Relaxed structures from a DFT study of interstitial Ni in Zn2SnO4 (P4122)

They can include metastable forms and reference structures, such as a clean host or a free molecule. Learned potentials proposed many of the starting structures, and made any amorphous part.

A periodic cell (NiO64Sn16Zn32, charge +4, net moment 2 μB), relaxed in DD-RSH-CAM with forces of up to 0.12 eV/Å left:
113
Lattice="6.133 6.133 -8.6148 6.133 -6.133 -8.6148 -6.133 6.133 -8.6148" pbc="T T T"
Zn 4.749 6.056 -23.88
Zn 6.32 4.635 -21.657
O 4.555 3.212 -21.601
O 7.826 3.175 -21.479
O 4.56 6.085 -21.376
O 6.343 4.56 -19.609
Sn 7.706 3.066 -19.429
O 3.067 4.415 -19.446
O 9.047 1.542 -19.297
O 2.945 1.607 -19.251
O 6.081 1.787 -19.326
O 2.896 7.738 -19.208
Zn 4.862 3.527 -19.052
O 7.729 2.926 -17.372
Ni 3.218 4.639 -17.371
O 1.538 0.134 -17.259
O 7.705 0.08 -17.322
O 1.74 3.12 -17.333
O 1.735 6.122 -17.26
O 4.517 6.196 -17.28
O 1.521 9.088 -17.291
O 4.561 0.122 -17.185
O 10.651 0.066 -17.24
Sn 3.049 1.431 -17.199
Zn 6.173 1.355 -17.224
Sn 9.18 1.443 -17.233
O 4.453 3.032 -17.161
Sn 3.006 7.731 -17.181
Zn 7.644 4.589 -16.18
Zn 1.287 4.62 -15.936
O 9.323 1.49 -15.166
O 3.215 1.627 -15.183
O 6.057 1.611 -15.171
O 3.278 7.68 -15.183
Zn 4.77 0.016 -15.081
O -0.135 1.533 -15.118
Sn 4.698 3.075 -15.067
O 3.189 4.587 -15.091
Zn -1.491 6.113 -15.07
O -0.079 7.678 -15.124
Sn -1.441 9.162 -15.071
O 3.237 -1.586 -14.989
O 6.09 -1.557 -15.024
Sn -1.535 2.994 -15.036
O 5.989 4.608 -15.046
O -0.093 10.677 -15.016
O 9.398 -1.56 -14.941
O -0.24 4.523 -14.926
Zn 4.804 6.217 -14.858
Zn 1.535 1.54 -14.005
Zn 7.666 1.535 -13.992
Zn 1.563 7.658 -13.997
O 4.6 -2.923 -13.028
O 4.613 -0.061 -12.991
O -1.668 3.164 -12.993
O 4.506 3.225 -13.047
O -1.642 5.977 -12.997
Sn 9.164 -1.526 -12.928
Sn 3.142 -1.425 -12.934
Zn 6.148 -1.391 -12.92
O 1.631 -0.095 -12.904
Zn -0.055 4.703 -12.875
Sn 3.028 4.672 -12.939
Zn 6.098 4.701 -12.878
O 1.546 6.028 -12.883
O 4.52 6.031 -12.917
O 7.731 -2.964 -12.805
O 7.77 -0.107 -12.828
O 1.565 3.203 -12.838
O 7.66 3.168 -12.796
Zn -1.614 7.527 -11.932
Zn 4.562 1.557 -11.846
Zn -1.566 1.722 -11.673
O 3.01 -1.601 -10.892
O -3.237 4.53 -10.859
O 2.913 4.535 -10.894
Sn 7.558 -3.096 -10.773
O 6.274 -1.563 -10.802
Zn 1.412 0.028 -10.788
Zn 7.469 0.053 -10.793
Sn 1.459 3.078 -10.77
O 0.082 4.57 -10.815
O 6.194 4.557 -10.805
Zn 1.439 6.104 -10.776
O 6.212 -4.551 -10.669
O 0.087 1.597 -10.661
O 2.923 1.596 -10.674
O 6.198 1.58 -10.675
Sn 7.537 3.08 -10.75
Zn 4.607 -1.556 -9.671
Zn 4.548 4.549 -9.72
Zn -1.556 4.619 -9.701
O 1.575 0.097 -8.678
O 1.62 2.947 -8.715
Zn 6.064 -4.758 -8.624
Sn 3.076 1.437 -8.628
Zn 6.088 1.413 -8.605
Zn 0.088 1.489 -8.58
O 4.537 -3.236 -8.491
O 4.569 0.077 -8.546
O -1.579 2.937 -8.508
O 4.532 2.923 -8.495
Zn 1.571 4.592 -7.555
Zn -4.569 4.627 -7.514
O 3.203 1.586 -6.556
O -0.073 1.586 -6.532
Sn -1.405 3.104 -6.455
O 3.127 -1.662 -6.349
Zn 1.56 1.507 -5.384
Sn 2.99 -1.494 -4.311
O 1.536 -0.101 -4.238
Zn -1.546 1.558 -3.218
Zn 1.368 -0.015 -2.145

A periodic cell (NiO64Sn16Zn32, net moment 2 μB), relaxed in DD-RSH-CAM with forces of up to 0.11 eV/Å left:
113
Lattice="6.133 6.133 -8.6148 6.133 -6.133 -8.6148 -6.133 6.133 -8.6148" pbc="T T T"
Zn 4.729 6.167 -23.679
O 6.034 4.591 -23.648
O 4.521 3.215 -21.642
O 4.539 6.053 -21.581
Zn 6.12 4.751 -21.534
O 7.693 3.205 -21.449
Zn 4.575 7.674 -20.442
O 2.923 4.536 -19.47
Sn 7.566 3.067 -19.392
O 6.208 4.558 -19.438
O 2.943 1.58 -19.275
O 6.226 1.578 -19.318
O 9.068 1.613 -19.281
O 2.913 7.696 -19.251
Zn 4.592 4.575 -18.3
O 1.595 0.081 -17.285
O 7.723 0.102 -17.278
O 1.624 2.887 -17.345
O 7.737 2.953 -17.335
O 1.578 9.062 -17.328
O 4.578 0.074 -17.169
O 10.689 0.111 -17.179
Zn 0.014 1.384 -17.227
Sn 3.096 1.424 -17.224
Zn 6.149 1.393 -17.222
Sn 9.201 1.47 -17.231
O 1.54 6.165 -17.218
O 4.529 6.202 -17.161
Sn 3.04 7.553 -17.202
O 4.556 2.924 -17.108
Ni -0.3 5.482 -16.575
Zn 1.818 4.41 -16.134
O 3.221 1.602 -15.173
O 9.345 1.624 -15.178
O 3.184 7.719 -15.17
Zn 4.744 -0.009 -15.068
O 6.075 1.548 -15.119
O -0.076 1.569 -15.133
Sn 4.746 3.042 -15.051
Sn -1.42 3.06 -15.061
Zn 4.779 6.117 -15.067
O -0.135 7.769 -15.12
Sn -1.481 9.278 -15.078
O 3.195 -1.593 -14.99
O 9.311 -1.556 -14.963
O 0.072 4.445 -15.001
O 6.099 4.54 -15.007
O 3.308 4.54 -14.94
Zn -1.555 6.362 -14.771
Zn 7.704 1.534 -13.993
Zn 1.558 1.557 -13.997
Zn 1.538 7.684 -13.995
O 4.52 -2.932 -13.031
Sn 3.039 -1.449 -12.955
O 4.54 -0.098 -12.969
O -1.567 3.208 -13.017
O 4.57 3.195 -13.004
O 4.582 6.044 -12.96
Zn 6.126 -1.402 -12.938
Sn 9.185 -1.435 -12.903
O 1.562 -0.082 -12.885
O 7.698 -0.086 -12.858
Sn -3.046 4.663 -12.894
Zn 0.04 4.725 -12.907
Sn 3.097 4.685 -12.899
Zn 6.154 4.741 -12.912
O -1.556 6.04 -12.861
O 1.6 6.045 -12.874
O 7.733 -2.939 -12.826
O 1.61 3.217 -12.821
O 7.76 3.195 -12.826
Zn 4.569 1.532 -11.827
Zn -1.544 7.728 -11.792
O 2.878 -1.594 -10.919
O 6.233 -1.605 -10.857
O -3.185 4.521 -10.855
O 2.93 4.559 -10.862
Sn 7.598 -3.084 -10.78
Zn 1.379 0.012 -10.783
Zn 7.494 -0.005 -10.757
Sn 1.434 3.078 -10.776
Sn 7.608 3.068 -10.783
O 0.094 4.567 -10.812
O 6.243 4.555 -10.815
Zn 1.411 6.141 -10.765
O 6.227 -4.557 -10.717
O 0.072 1.587 -10.714
O 2.887 1.626 -10.695
O 6.236 1.603 -10.725
Zn 4.523 -1.657 -9.885
Zn -1.533 4.569 -9.675
Zn 4.585 4.638 -9.716
O 4.487 0.156 -8.956
O 1.56 0.101 -8.665
Sn 3.025 1.477 -8.652
Zn 6.079 1.684 -8.673
O 1.57 2.949 -8.72
Zn -0.031 1.394 -8.626
O 4.544 -3.178 -8.511
O -1.613 2.908 -8.508
O 4.503 2.979 -8.514
Zn 1.583 -1.533 -7.54
Zn -4.588 4.605 -7.533
Zn 1.53 4.602 -7.542
O 3.183 1.618 -6.589
O -0.096 1.573 -6.511
Sn -1.463 3.057 -6.463
O -0.099 4.541 -6.41
O 3.298 -1.514 -6.349
Zn 1.514 1.551 -5.37
O 1.613 -0.094 -4.254
Zn -1.548 1.55 -3.236
Zn 1.405 0 -2.148

A periodic cell (NiO64Sn16Zn32, charge +4, net moment 4 μB), relaxed in HSE06:
113
Lattice="6.133 6.133 -8.6148 6.133 -6.133 -8.6148 -6.133 6.133 -8.6148" pbc="T T T"
Zn 4.748 6.073 -23.82
O 4.559 3.2 -21.594
Zn 6.297 4.665 -21.647
O 7.806 3.191 -21.496
O 4.598 6.076 -21.482
O 6.325 4.579 -19.613
Sn 7.709 3.071 -19.433
O 3.07 4.426 -19.425
O 9.058 1.536 -19.309
O 2.939 1.598 -19.261
O 6.081 1.781 -19.322
O 2.893 7.716 -19.234
Zn 4.859 3.547 -19.034
O 7.72 2.93 -17.366
Ni 3.247 4.684 -17.364
O 1.534 0.117 -17.253
O 1.754 3.129 -17.319
O 1.729 6.095 -17.265
O 1.526 9.079 -17.284
O 10.656 0.044 -17.206
O 4.572 0.108 -17.188
Zn 6.175 1.347 -17.225
Sn 3.05 1.42 -17.196
Sn 9.183 1.436 -17.232
O 4.46 3.04 -17.16
O 4.474 6.122 -17.199
Sn 3.022 7.701 -17.194
Zn 7.644 4.583 -16.18
Zn 1.293 4.596 -15.942
O 9.318 1.488 -15.152
O 3.219 1.613 -15.169
O 6.076 1.602 -15.169
O 3.265 7.683 -15.169
Zn 4.784 0.012 -15.084
O -0.109 1.544 -15.124
Sn 4.708 3.071 -15.057
O 3.177 4.573 -15.09
Zn -1.484 6.115 -15.071
O -0.065 7.67 -15.136
Sn -1.43 9.162 -15.075
O 3.241 -1.58 -15.003
O 6.109 -1.551 -15.022
O 9.386 -1.566 -14.956
Sn -1.527 2.999 -15.032
O 6.005 4.61 -15.042
O -0.077 10.682 -15.012
O -0.226 4.536 -14.92
Zn 4.782 6.201 -14.923
Zn 7.67 1.543 -13.988
Zn 1.542 1.558 -14.007
Zn 1.561 7.665 -14.004
O 4.605 -2.922 -13.02
O 4.623 -0.042 -12.99
O -1.663 3.156 -12.979
O 4.514 3.228 -13.026
O -1.633 5.996 -12.995
Sn 9.183 -1.51 -12.925
Sn 3.142 -1.41 -12.938
Zn 6.152 -1.382 -12.919
O 1.622 -0.07 -12.902
Zn -0.055 4.717 -12.869
Sn 3.025 4.689 -12.934
Zn 6.096 4.73 -12.881
O 1.536 6.054 -12.874
O 4.525 6.057 -12.95
O 7.729 -2.954 -12.814
O 7.779 -0.087 -12.826
O 1.558 3.206 -12.843
O 7.648 3.174 -12.81
Zn -1.618 7.541 -11.925
Zn 4.557 1.567 -11.841
Zn -1.57 1.65 -11.719
O 3.012 -1.585 -10.886
O 2.912 4.545 -10.88
Sn 7.55 -3.09 -10.766
O 6.26 -1.551 -10.805
Zn 1.417 0.035 -10.794
Zn 7.467 0.057 -10.79
Sn 1.439 3.077 -10.767
Sn 7.529 3.081 -10.754
O -3.238 4.536 -10.844
O 0.067 4.582 -10.812
O 6.178 4.568 -10.802
Zn 1.416 6.116 -10.775
O 6.196 -4.555 -10.664
O 0.062 1.58 -10.665
O 2.919 1.588 -10.681
O 6.179 1.577 -10.671
Zn 4.61 -1.563 -9.669
Zn 4.542 4.548 -9.709
Zn -1.564 4.606 -9.702
O 1.561 0.079 -8.685
O 1.607 2.942 -8.706
O 1.57 6.198 -8.707
Zn 6.064 -4.777 -8.615
Sn 3.07 1.43 -8.624
Zn 6.086 1.408 -8.61
Zn 0.069 1.451 -8.59
O 4.549 -3.233 -8.498
O 4.571 0.061 -8.546
O -1.568 2.927 -8.522
O 4.537 2.925 -8.508
Zn 1.578 4.584 -7.557
Zn -4.565 4.616 -7.514
O -0.06 1.574 -6.539
O 3.199 1.581 -6.545
Sn -1.392 3.1 -6.457
O 3.124 -1.652 -6.359
Zn 1.56 1.512 -5.384
Sn 2.994 -1.485 -4.309
O 1.534 -0.083 -4.233
Zn -1.542 1.563 -3.229
Zn 1.366 -0.013 -2.14

A periodic cell (NiO64Sn16Zn32, charge +2, net moment 2 μB), relaxed in HSE06:
113
Lattice="6.133 6.133 -8.6148 6.133 -6.133 -8.6148 -6.133 6.133 -8.6148" pbc="T T T"
Zn 4.783 6.119 -23.724
O 4.614 3.183 -21.66
Sn 3.132 4.679 -21.578
Zn 6.163 4.729 -21.562
O 4.615 6.059 -21.624
O 7.751 3.199 -21.424
Zn 4.578 7.667 -20.477
O 3.02 4.513 -19.521
Sn 7.558 3.049 -19.389
O 6.238 4.565 -19.425
O 2.978 1.53 -19.303
O 6.194 1.578 -19.278
O 9.043 1.593 -19.27
O 2.945 7.706 -19.302
Zn 4.6 4.558 -18.29
O 1.594 2.916 -17.372
O 7.687 0.107 -17.252
Zn 0.049 1.358 -17.269
O 7.811 3.083 -17.298
O 1.572 6.182 -17.311
Zn 0.032 7.511 -17.252
O 1.597 9.043 -17.339
O 4.545 0.045 -17.161
O 10.713 0.107 -17.214
Sn 3.067 1.418 -17.233
Zn 6.085 1.357 -17.197
Sn 9.201 1.434 -17.233
O 4.562 6.182 -17.154
Sn 3.067 7.555 -17.233
O 4.541 2.916 -17.094
Zn 1.534 4.559 -16.176
Zn 7.356 4.654 -15.853
O 3.156 1.529 -15.163
O -0.059 1.578 -15.188
O 9.357 1.592 -15.196
O -0.048 7.685 -15.171
O 3.19 7.706 -15.164
Zn 4.736 -0.024 -15.075
O 6.031 1.592 -15.117
Sn -1.423 3.049 -15.077
Sn -1.399 9.193 -15.101
O -0.039 10.683 -15.054
O 3.22 -1.602 -14.973
Sn 4.579 3.014 -15.016
O -0.104 4.565 -15.041
Zn -1.351 6.157 -15.036
Zn 4.61 6.158 -15.014
O 3.114 4.513 -14.945
O 5.847 4.57 -14.862
Zn 1.529 1.538 -13.987
Zn 7.689 1.557 -14.025
Zn 1.557 7.667 -13.989
O 4.564 -2.939 -13.004
Zn 6.218 -1.371 -13.022
O -1.617 3.199 -13.042
O 4.458 3.169 -12.964
O -1.599 6.038 -12.991
O 7.809 -2.964 -12.887
Sn 3.096 -1.456 -12.918
O 1.6 -0.094 -12.86
O 4.587 -0.1 -12.94
O 7.785 -0.074 -12.935
Zn -0.029 4.728 -12.904
Sn 3.003 4.679 -12.888
O 4.483 6.059 -12.916
O 1.521 3.183 -12.806
O 7.703 3.194 -12.847
Zn 6.05 4.762 -12.83
O 1.52 6.059 -12.841
Zn -1.528 7.671 -11.864
Zn 4.568 1.538 -11.825
O 6.421 -1.563 -10.99
O -3.219 4.531 -10.879
Sn 7.688 -3.119 -10.836
O 2.993 -1.595 -10.777
Zn 1.352 0.024 -10.814
Zn 7.658 0.025 -10.837
Sn 7.57 3.048 -10.781
O 2.886 4.535 -10.823
O 6.199 4.544 -10.807
O 0.041 4.55 -10.797
O 6.237 -4.541 -10.734
O 6.217 1.533 -10.72
O 0.05 1.552 -10.68
O 2.887 1.558 -10.658
Sn 1.401 3.06 -10.75
Zn 1.351 6.119 -10.742
Zn 4.908 -1.469 -10.006
Zn -1.589 4.558 -9.681
Zn 4.567 4.582 -9.701
O 1.558 2.899 -8.684
O -4.544 6.178 -8.69
O 4.456 -3.051 -8.553
Ni 3.069 -1.546 -8.617
O 1.658 -0.04 -8.602
O 4.477 -0.039 -8.636
Zn -0.03 1.377 -8.598
Sn 3.067 1.482 -8.618
O 4.576 2.898 -8.552
O -1.595 2.91 -8.512
Zn -4.543 4.559 -7.555
Zn 1.568 4.582 -7.535
O 3.247 1.557 -6.579
O 3.141 -1.596 -6.46
O -0.082 1.534 -6.516
Sn -1.435 3.049 -6.456
O -0.064 4.545 -6.429
O 3.249 4.534 -6.413
Zn 1.567 1.537 -5.411
Sn 3.038 -1.456 -4.32
O 1.548 -0.1 -4.295
Zn -1.555 1.557 -3.211
Zn 1.399 -0.025 -2.161
